Computed values

Crystal  Symmetry  Functional  Result
La₂AlTe  Cmcm  r2SCAN+rVV10  stiffness coefficient c11 91.7 GPa; stiffness coefficient c12 27.6 GPa; stiffness coefficient c13 48.9 GPa; stiffness coefficient c22 114 GPa; stiffness coefficient c23 20.9 GPa; stiffness coefficient c33 92.4 GPa
CuAuF₄  I4/mcm  r²SCAN  ε2 at 3 eV excluding the intraband (Drude) term 0.39; ε2 at 5 eV excluding the intraband (Drude) term 2.1
Ni₄ZnSn  C2/m  r²SCAN  atomic volume 12 Å³ per atom
NaCd₂AlF₈  Cmmm  r2SCAN shifted to the HSE06 gap  long-wavelength refractive index 1.44; high-frequency dielectric constant 2.08; refractive index at 589 nm 1.45; birefringence in the long-wavelength limit 0.021; birefringence value (Δn) at λ = 589 nm 0.022; V-number 84
Ca₂Ir₃ZnSi₄  P-4m2  r²SCAN  density of states at the Fermi level with spin-orbit coupling 0.45 per eV per atom; atomization energy per atom with SOC 5.10 eV atom⁻¹
BaPtGa2  Cmcm  r²SCAN  atomic volume 24 Å³ per atom
CaTiSb  P4/nmm  r²SCAN  Ca 3d partial density of states at the Fermi level per eV per Ca atom 0.069; Ti 3d partial density of states at the Fermi level per eV per Ti atom 0.34; Sb 5s partial density of states at the Fermi level per eV per Sb atom 0.00; Sb 5p partial density of states at the Fermi level per eV per Sb atom 0.014
C4H14N2O16Se6Zn2  P-1  r2SCAN+rVV10  E above hull 312 meV per atom; cohesive energy 3.86 eV atom⁻¹; D_calc 3.43 g/cm^3
Hg₃UF₆  P-31m  r2SCAN+rVV10  average volume of mercury atoms by Bader partitioning 22.6 Å^3; average volume of uranium atoms by Bader partitioning 15.1 Å^3; average volume of fluorine atoms by Bader partitioning 14.5 Å^3
Mg₂ZrPd₂  Cmmm  r²SCAN  Zr 4d orbital occupancy per atom 3.0; Zr 4d-band center vs. EF (occupied states) -2.32 eV; Pd 4d orbital occupancy per atom 9.4; Pd 4d-band center vs. EF (occupied states) -3.60 eV
CaPtP  P-6m2  r²SCAN  density of states at the Fermi energy 0.39 per eV per atom
BaCaLaBiO₆  P4₂/nnm  r²SCAN  me* (∥ ab) 0.76 m_0; conduction-band effective mass along c 0.97 m_0